Crystal & Case & Theory & Remark & Result \\
\hline
Ru(0001) (clean) & band of the symmetric W-F stretch of F bonded to Ru and W (one mode per cell) at the reacting site before the step WF4* → WF3* + F* (earlier: WF6 dissociates at its bond to F, then the fragment gives F to the face), 1.0 nm² supercell & r²SCAN+rVV10 & not checked against measurements & absolute IR intensity A per cell (E-field perpendicular to the surface) 1.6 km/mol \\
second intermediate formed when F⁻ cleaves the Si–N bond of the silicon nitride cluster model SiF3–NHSiH3 in water & 6 further explicit waters, etchant at 1 mol/L, associative path; at this point: adduct & B3LYP-D4/C-PCM & - & Si–N(leaving group) distance 1.832 Å; length of the new Si-O bond 1.904 Å; entering group–reaction centre–leaving group bond angle 92 deg \\